Computed values

amorphous In-Ga-Zn oxide (In:Ga:Zn = 1:2:1), O atom (bonded to 1 In, 1 Ga and 1 Zn; 2.87 Å from the defect) at interstitial H (charge -1; as H on metal; nearest metals Zn at 1.7 Å, Ga at 1.9 Å, Zn at 2.4 Å, Ga at 2.5 Å and In at 3.4 Å)
functional: HSE06 on r²SCAN geometries
remark: such values missed their lab check; a learned potential made the glass; usually not the lowest form at this charge
¹⁷O quadrupole coupling constant (C_Q): 3.95 MHz

amorphous In-Ga-Zn oxide (In:Ga:Zn = 1:3:6), O atom (bonded to 1 Ga and 3 Zn; 3.22 Å from the defect) at an O vacancy (charge +2; the missing O was bonded to 1 Ga and 3 Zn; nearest metals Zn at 2.0 Å, Zn at 2.0 Å, Ga at 2.2 Å, Zn at 2.8 Å and Ga at 3.0 Å)
functional: HSE06 on r²SCAN geometries
remark: such values missed their lab check; a learned potential made the glass; includes a lasting rearrangement of the glass
¹⁷O quadrupole coupling constant (C_Q): 6.23 MHz

amorphous In-Ga-Zn oxide (In:Ga:Zn = 2:1:3), O atom (bonded to 1 In, 1 Ga and 2 Zn; 2.91 Å from the defect) at an O vacancy (charge 0; the missing O was bonded to 3 In and 1 Zn; nearest metals In at 1.9 Å, Zn at 2.3 Å, In at 2.4 Å, In at 2.5 Å and Zn at 2.8 Å)
functional: r2SCAN meta-GGA
remark: such values missed their lab check; a learned potential made the glass; it may ionize in a larger cell
¹⁷O quadrupole coupling constant (C_Q): -2.28 MHz
quadrupole asymmetry parameter η: 0.55

a-Ga-Zn-O (cation ratio Ga:Zn = 1:1), O atom (bonded to 1 Ga and 3 Zn; 3.17 Å from the defect) at an O vacancy holding two H (charge 0; as two H on metals; the missing O was bonded to 1 Ga and 2 Zn; nearest metals Ga at 1.8 Å, Zn at 2.0 Å, Zn at 2.1 Å, Zn at 2.8 Å and Zn at 3.7 Å)
functional: LAK on r²SCAN geometries
remark: such values missed their lab check; a learned potential made the glass
¹⁷O quadrupole coupling constant (C_Q): -2.57 MHz

amorphous multicomponent oxide with In, Ga and Zn cations in a mole ratio of 3:2:1, O atom (bonded to 1 In and 2 Ga; 2.99 Å from the defect) at an O vacancy holding two H (charge 0; as two H on metals; the missing O was bonded to 1 In and 2 Ga; nearest metals Ga at 2.1 Å, In at 2.1 Å, Ga at 2.4 Å, Ga at 3.2 Å and In at 3.7 Å)
functional: LAK on r²SCAN geometries
remark: such values missed their lab check; a learned potential made the glass
¹⁷O quadrupole coupling constant (C_Q): 4.92 MHz

a-In-Ga-O (cation ratio In:Ga = 2:1), O atom (bonded to 4 In; 3.52 Å from the defect) at an O vacancy holding one H (charge +1; as H on metal; the missing O was bonded to 2 In and 1 Ga; nearest metals Ga at 1.9 Å, In at 2.1 Å, In at 2.7 Å, In at 3.3 Å and In at 3.5 Å)
functional: r2SCAN meta-GGA
remark: such values missed their lab check; a learned potential made the glass
¹⁷O quadrupole coupling constant (C_Q): -2.74 MHz
quadrupole asymmetry parameter η: 0.75

a-Ga-Zn-O (cation ratio Ga:Zn = 1:5), O atom (bonded to 4 Zn; 3.24 Å from the defect) at interstitial H (charge -1; as H on metal; nearest metals Zn at 1.6 Å, Zn at 1.8 Å, Zn at 3.0 Å, Zn at 3.0 Å and Zn at 3.2 Å)
functional: r2SCAN meta-GGA
remark: such values missed their lab check; a learned potential made the glass; usually not the lowest form at this charge
¹⁷O quadrupole coupling constant (C_Q): -2.31 MHz
quadrupole asymmetry parameter η: 0.66

amorphous multicomponent oxide with In, Ga and Zn cations in a mole ratio of 2:3:1, O atom (bonded to 1 In, 2 Ga and 1 Zn; to 1 In, 1 Ga and 1 Zn without the defect; 3.75 Å from the defect) at interstitial H (charge -1; as a hydroxyl; nearest metals Ga at 2.6 Å, Ga at 2.6 Å, Ga at 2.8 Å, Ga at 3.4 Å and Zn at 3.4 Å)
functional: LAK on r²SCAN geometries
remark: such values missed their lab check; a learned potential made the glass; it may ionize in a larger cell; metals trap two of the electrons, and in HSE06 such forms are almost never as stable as charge +1; the sign means little, as η is near 1
¹⁷O quadrupole coupling constant (C_Q): -2.84 MHz

a-Ga-Zn-O (cation ratio Ga:Zn = 5:1), O atom (bonded to 3 Ga and 1 Zn; to 3 Ga without the defect; 2.80 Å from the defect) at an O vacancy holding one H (charge -1; as H on metal; the missing O was bonded to 3 Ga; nearest metals Ga at 1.6 Å, Ga at 1.7 Å, Ga at 2.1 Å, Ga at 3.2 Å and Ga at 3.6 Å)
functional: LAK on r²SCAN geometries
remark: such values missed their lab check; a learned potential made the glass; metals trap two of the electrons
¹⁷O quadrupole coupling constant (C_Q): -3.21 MHz

amorphous In-Ga oxide (In:Ga = 1:5), O atom (bonded to 1 In and 2 Ga; 2.97 Å from the defect) at an O vacancy (charge 0; the missing O was bonded to 1 In and 2 Ga; nearest metals Ga at 1.5 Å, Ga at 1.7 Å, In at 2.2 Å, Ga at 3.5 Å and Ga at 3.6 Å)
functional: HSE06 on r²SCAN geometries
remark: such values missed their lab check; a learned potential made the glass
¹⁷O quadrupole coupling constant (C_Q): 5.18 MHz

a-In-Zn-O (cation ratio In:Zn = 1:2), O atom (bonded to 1 In and 3 Zn; 3.24 Å from the defect) at interstitial H (charge -1; as H on metal; nearest metals Zn at 1.8 Å, In at 1.9 Å, In at 2.3 Å, Zn at 2.8 Å and Zn at 3.2 Å)
functional: LAK on r²SCAN geometries
remark: such values missed their lab check; a learned potential made the glass; usually not the lowest form at this charge; includes a lasting rearrangement of the glass
¹⁷O quadrupole coupling constant (C_Q): -1.25 MHz

a-In-Zn-O (cation ratio In:Zn = 5:1), O atom (bonded to 4 In; 3.11 Å from the defect) at interstitial H (charge -1; as a hydroxyl; nearest metals In at 2.5 Å, In at 2.5 Å, In at 2.6 Å, In at 2.9 Å and In at 2.9 Å)
functional: r2SCAN meta-GGA
remark: such values missed their lab check; a learned potential made the glass; the structure isn't a minimum in HSE06; it may ionize in a larger cell; metals trap two of the electrons, and in HSE06 such forms are almost never as stable as charge +1; includes a lasting rearrangement of the glass
¹⁷O quadrupole coupling constant (C_Q): 2.43 MHz
quadrupole asymmetry parameter η: 0.72